Calculated properties

Q: What does r²SCAN+rVV10 give for SrZrO3 crystallized in a perovskite lattice (P21/c film in (111) orientation, strained -2% along both in-plane directions, a ≤ b ≤ c in the pseudocubic basis) (remark: not checked against measurements)?
A: The lattice constant a is 4.057 Å, the lattice parameter b is 4.075 Å, the unit-cell dimension c is 4.075 Å, the unit-cell volume per formula unit (V/Z) is 67.31 Å3, the average bond angle at anions shared by neighboring octahedra is 154.7 ° and the largest absolute difference between a cell angle and 90° is 1.6 °.

Q: What does DFT (PBEsol) give for polar orthorhombic (Pca21) Hf0.5Zr0.5O2 with Y on 12.5% of the cation sites, Ge on 6.25% of the cation sites and compensating vacancies on 3.12% of the O sites (stress-free, one quasi-random Hf13Zr13Y4Ge2O62 cell) (remark: not checked against measurements)?
A: The a is 5.236 Å, the lattice constant b is 5.078 Å and the cell length c is 5.102 Å.

Task: estimate the HSE06 hybrid DFT result for polar orthorhombic (Pca21) HfO2 with Dy on 6.25% of the cation sites and compensating vacancies on 1.56% of the O sites (stress-free, one quasi-random Hf30Dy2O63 cell) (remark: not checked against measurements).
Answer: a 5.262 Å, lattice constant b 5.051 Å and cell length c 5.092 Å

Task: estimate the r2SCAN meta-GGA result for zb-AlN:Mg,Sn with Mg on 4.17% and Sn on 4.17% of cation sites (0 GPa, Al44Mg2Sn2N48 quasirandom supercell, single configuration) (remark: not checked against measurements).
Answer: a 4.406 Å

Q: What does r2SCAN meta-GGA give for Ca2Zn3Sn6 in Cmcm (cell edges c, a, b in order of increasing length)?
A: The lattice constant a is 6.365 Å, the lattice parameter b is 26.733 Å and the cell length c is 6.362 Å.

Q: What does r²SCAN+rVV10 give for a perovskite (SrHfO3)_8 cell with Al occupying 1 and Nb occupying 1 of the Hf positions (most stable configuration found, fully relaxed, P-1 symmetry, pseudocubic a ≤ b ≤ c) (remark: not checked against measurements)?
A: The lattice constant a is 4.027 Å, the lattice parameter b is 4.028 Å, the unit-cell dimension c is 4.038 Å, the unit-cell volume per formula unit (V/Z) is 65.50 Å3, the average bond angle at anions shared by neighboring octahedra is 162.1 ° and the largest absolute difference between a cell angle and 90° is 0.1 °.

Task: estimate the DFT-LDA result for rutile TiO2 with 2 Ti replaced by Ga and 2 by Sb in a supercell of 8 formula units (lowest arrangement found, stress-free, space group Cmmm, the ideal rutile cell's axes a ≤ b) (remark: not checked against measurements).
Answer: lattice constant a 4.579 Å, lattice parameter b 4.579 Å, unit-cell dimension c 2.967 Å, unit-cell volume per formula unit (V/Z) 31.11 Å3 and largest absolute difference between a cell angle and 90° 0.1 °

Q: What does r2SCAN meta-GGA give for CaTl3 in Pm-3m?
A: The lattice constant a is 4.824 Å.
In experiments on it, a = 4.804 Å (ordered Cu3Au type).

Q: What does HSE06 hybrid DFT give for Lu-doped wurtzite Al0.67Sc0.33N with Lu on 4.17% of cation sites (0 GPa, Al30Sc16Lu2N48 quasirandom supercell, single configuration) (remark: not checked against measurements)?
A: The a is 3.293 Å and the cell length c is 4.997 Å.

Task: estimate the r2SCAN meta-GGA result for HfRe2 in P63/mmc.
Answer: lattice constant a 5.247 Å and cell length c 8.605 Å
In the lab, it shows a = 5.248, c = 8.593 Å (C14).

Q: What does r2SCAN meta-GGA give for Zn+Hf co-substituted rocksalt GaN (cation-site fractions: 16.7% Zn, 16.7% Hf) (0 GPa, Ga32Zn8Hf8N48 quasirandom supercell, single configuration) (remark: not checked against measurements)?
A: The a is 4.314 Å.

Task: estimate the r2SCAN meta-GGA result for polar orthorhombic (Pca21) ZrO2 with Gd on 6.25% of the cation sites and compensating vacancies on 1.56% of the O sites ((001) epitaxial film, -2% biaxial strain, alloy modeled by one Zr30Gd2O63 SQS) (remark: not checked against measurements).
Answer: a 5.186 Å, lattice constant b 4.997 Å and cell length c 5.207 Å

Task: estimate the DFT-LDA result for layered hexagonal (held flat) Zn0.67Mg0.33O with Ga on 12.5% of the cation sites and compensating vacancies on 6.25% of the cation sites (stress-free, one quasi-random Zn23Mg16Ga6O48 cell) (remark: not checked against measurements).
Answer: a 3.401 Å and cell length c 4.265 Å

Task: estimate the r²SCAN+rVV10 result for rutile-structured TiO2 with 1 calcium substituted for titanium and 2 interstitially incorporated hydrogen per 16 formula units (most stable ordering identified (P1), optimized at zero stress, undistorted rutile axes labeled so that a ≤ b) (remark: not checked against measurements; the rutile cell can't hold a distortion that may lower it).
Answer: lattice constant a 4.567 Å, lattice parameter b 4.695 Å, unit-cell dimension c 2.993 Å, unit-cell volume per formula unit (V/Z) 32.08 Å3 and largest absolute difference between a cell angle and 90° 1.4 °

Task: estimate the DFT (PBEsol) result for a perovskite (SrTiO3)_4 cell with Bi occupying 1 and Li occupying 1 of the Sr positions (configuration: lowest-energy found, stress: none, space group: Pm, axes: pseudocubic (a ≤ b ≤ c)) (remark: not checked against measurements).
Answer: lattice constant a 3.843 Å, lattice parameter b 3.853 Å, unit-cell dimension c 3.956 Å, unit-cell volume per formula unit (V/Z) 58.57 Å3, average bond angle at anions shared by neighboring octahedra 158.7 ° and largest absolute difference between a cell angle and 90° 1.3 °

Task: estimate the r²SCAN+rVV10 result for B and Lu co-doped wurtzite AlN (8.33% and 8.33% of cation sites, respectively) (0 GPa, Al40B4Lu4N48 quasirandom supercell, single configuration) (remark: not checked against measurements).
Answer: a 3.120 Å and cell length c 4.946 Å

Q: What does HSE06 hybrid DFT give for Ca and Zr co-doped wurtzite GaN (12.5% and 12.5% of cation sites, respectively) (0 GPa, Ga36Ca6Zr6N48 quasirandom supercell, single configuration) (remark: not checked against measurements)?
A: The a is 3.323 Å and the cell length c is 5.257 Å.

Task: estimate the DFT (PBEsol) result for layered hexagonal (held flat) AlN with Cr on 33.3% of the cation sites (stress-free, one quasi-random Al32Cr16N48 cell) (remark: not checked against measurements; an electronic state is unsure).
Answer: a 3.348 Å and cell length c 4.109 Å

Q: What does DFT (PBEsol) give for TiO2:Er (rutile, 2 Er_Ti + 1 V_O in 12 f.u.) (lowest-energy config. found, stress = 0, SG Pm, ideal rutile axes a ≤ b) (remark: not checked against measurements; the rutile cell can't hold a distortion that may lower it; its symmetry isn't settled)?
A: The lattice constant a is 4.688 Å, the lattice parameter b is 4.688 Å, the unit-cell dimension c is 3.063 Å, the unit-cell volume per formula unit (V/Z) is 33.57 Å3 and the largest absolute difference between a cell angle and 90° is 4.2 °.

Q: What does DFT (PBEsol) give for In-doped wurtzite Al0.75Sc0.25N with In on 16.7% of cation sites (0 GPa, Al28Sc12In8N48 quasirandom supercell, single configuration) (remark: not checked against measurements)?
A: The a is 3.284 Å and the cell length c is 5.152 Å.

Task: estimate the r2SCAN meta-GGA result for Heusler Cu2ZrAl.
Answer: lattice constant a 6.204 Å
As measured, it has a = 6.215 Å (Cu2MnAl type).

Task: estimate the r2SCAN meta-GGA result for SrNi2P2 in I4/mmm.
Answer: lattice constant a 3.886 Å and cell length c 11.114 Å

Task: estimate the r²SCAN+rVV10 result for ZrO2 in space group Pca2₁ (No. 29) ((101) thin film under -3% biaxial strain) (remark: not checked against measurements).
Answer: a 5.271 Å, lattice constant b 4.909 Å and cell length c 5.075 Å

Q: What does r2SCAN meta-GGA give for wurtzite AlN with Sc on 8.33% of the cation sites (stress-free, one quasi-random Al44Sc4N48 cell)?
A: The a is 3.145 Å and the cell length c is 4.995 Å.